According to DFT (PBEsol), a (100)-oriented slab of RhRu5Ta6 (film thickness ca. 12 Å, Miller indices {110} in the underlying tetragonal lattice, Mn substitution at the outermost Ru positions) has a mean distance to the nearest neighbour of 2.606 Å, a height between the outermost atoms of 10.45 Å and a distance from a replaced site to the nearest atom of the rest of the film of 2.565 Å. According to DFT (PBEsol), the (11-20) surface of NdAl2Ge2 (P-3m1) (6.3 Å film) has a mean distance to the nearest neighbour of 2.622 Å, a distance between the film's outermost nuclei of 4.579 Å and a shortest distance between two atoms of 2.510 Å. At the HSE06+D3 level, a 2D form of CdSrAsI (R-3m) (2-layer stack) shows a mean distance to the nearest neighbour of 2.981 Å, a height between the outermost atoms of 26.12 Å and a mean spacing of the layers of 14.89 Å. According to r2SCAN meta-GGA, the NiRhNb(100) surface (Amm2) (9.6 Å thick layer) has a mean distance to the nearest neighbour of 2.563 Å, a distance between the film's outermost nuclei of 7.711 Å and a shortest distance between two atoms of 2.523 Å. At the rev-vdW-DF2 level, a 2D form of ZnPbSe2 (P63mc) (1L) shows a mean distance to the nearest neighbour of 2.603 Å, a height between the outermost atoms of 4.893 Å and a lattice constant a of 4.048 Å. At the DFT (PBEsol) level, a (11-20)-oriented slab of HgAsP (thickness t ≈ 9 Å (ordered-cell indices), Bi substitution at the outermost P sites) shows a mean distance to the nearest neighbour of 2.575 Å, a height between the outermost atoms of 7.802 Å and a distance from a replaced site to the nearest atom of the rest of the film of 2.725 Å. At the r2SCAN meta-GGA level, the In3Mg8(001) surface (C2/m) (11.1 Å thick layer) shows a mean distance to the nearest neighbour of 3.071 Å, a distance between the film's outermost nuclei of 9.685 Å and a shortest distance between two atoms of 3.030 Å. According to r2SCAN meta-GGA, the (100) surface of SrYGa4 (I-4m2) (8.4 Å film) has a mean distance to the nearest neighbour of 2.711 Å, a distance between the film's outermost nuclei of 7.009 Å and a shortest distance between two atoms of 2.491 Å. According to DFT (PBEsol), the LiIO3(10-10) surface (P63) (4.7 Å thick layer) has a mean distance to the nearest neighbour of 1.835 Å, a distance between the film's outermost nuclei of 3.957 Å and a shortest distance between two atoms of 1.801 Å. According to HSE06 hybrid DFT, the Zn2HgTe3(010) surface (Cc) (13.2 Å thick layer) has a mean distance to the nearest neighbour of 2.657 Å, a distance between the film's outermost nuclei of 11.46 Å and a shortest distance between two atoms of 2.593 Å. According to HSE06+D3, a 2D form of Sn3TiS2Se6 (Cm) (2-layer stack) has a mean distance to the nearest neighbour of 2.593 Å, a height between the outermost atoms of 9.518 Å and a mean spacing of the layers of 6.309 Å. According to r2SCAN meta-GGA, the ScGeSe(100) surface (P4/nmm) (11.0 Å thick layer) has a mean distance to the nearest neighbour of 2.613 Å, a distance between the film's outermost nuclei of 9.938 Å and a shortest distance between two atoms of 2.506 Å.